Al diffusion along the coincidence interface of Cu(111) with Mo(110), matched at 10:8 surface cells, rotated by 5.3°, Mo strained by 0.3% and -1.7% by RPBE (remark: the same calculation in r2SCAN missed its lab check; an idealized interface) → diffusion activation energy along [-101], including any defect formation 1.66 eV, diffusion activation energy along [1-21], including any defect formation 1.59 eV, minimum activation energy over directions, referenced to bulk diffusion -0.04 eV, activation energy of the triple product sδD_gb minus that of bulk diffusion (easiest direction) -0.33 eV
individual Mn atom on the (110) surface of Rh by transition-state theory on RPBE with PBEsol's prefactor (remark: the same calculation in r2SCAN+rVV10 missed its lab check on barriers; the prefactor is assumed, and may be tenfold off) → site-exchange rate per path with a top-layer atom, 25 °C 7.7 s⁻¹, site-exchange rate per path with a top-layer atom, 100 °C 1600 s⁻¹, site-exchange rate per path with a top-layer atom, 250 °C 670000 s⁻¹, site-exchange rate per path with a top-layer atom, 400 °C 1.9e+07 s⁻¹